First-principles data

| Formula | Symmetry | Case | Theory | Remark | Result | observed |
|---|---|---|---|---|---|---|
| unsupported (010) nanosheet comprising 6 cationic layers of orthorhombic Pca21-ZrO$_2$ | - | polar along c, both faces bare | PBEsol on r2SCAN+rVV10 geometries | not checked against measurements; it may have no barrier to the lower form; only metastable | surface formation energy (mean of both faces) 1.71 J m⁻²; ΔE vs. bulk monoclinic (P21/c) 529.0 meV per cation; magnitude of the vacuum potential step across the slab 0.00 eV | - |
| Pt(3 3 5) surface | Fm-3m, No. 225 | unreconstructed (111) vicinal | DFT (PBEsol) | not checked against measurements | surface formation energy 2.02 J m⁻² | Pt (Fm-3m): mean surface energy = 2.28 J/m² (at the melting point) |
| unsupported (010) nanosheet comprising 2 cationic layers of orthorhombic Pca21-HfO$_2$ | - | polar along c, both faces bare | r2SCAN+rVV10 | not checked against measurements; it may have no barrier to the lower form; only metastable | surface formation energy (mean of both faces) 2.19 J m⁻²; ΔE vs. bulk monoclinic (P21/c) 1845.1 meV per cation; excess energy over the most stable geometry identified for the same slab 400 meV per cation; magnitude of the vacuum potential step across the slab 0.01 eV | - |
| antipolar Pbca Hf$_{0.5}$Zr$_{0.5}$O$_2$ (211) slab in vacuum (5 cation layers) | - | orientation given for a 10.0 Å × 5.2 Å × 5.1 Å cell, alternating hafnium and zirconium planes, biaxial strain ε = +3%, bare surfaces | LDA on r2SCAN+rVV10 geometries | not checked against measurements; it may have no barrier to the lower form; only metastable | surface formation energy (mean of both faces, relative to the equally strained crystal) 1.46 J m⁻²; E − E$_{bulk}$(monoclinic P21/c, unstrained) 569.5 meV per cation; magnitude of the vacuum potential step across the slab 0.08 eV | - |
| brookite TiO$_2$(111) (Pbca, free-standing slab, 4 cation layers) | - | planes indexed using lattice constants 9.2, 5.4, 5.1 Å, after adsorption of 7 H$_2$O on each face of the 74 Å² cell | LDA on r2SCAN+rVV10 geometries | the same calculation in r2SCAN+rVV10 missed its lab check | surface formation energy (mean of both faces, relative to the crystal and free H2O at 0 K) -0.87 J m⁻²; E$_{ads}$ per H$_2$O on the clean slab (negative if exothermic) -1.313 eV | - |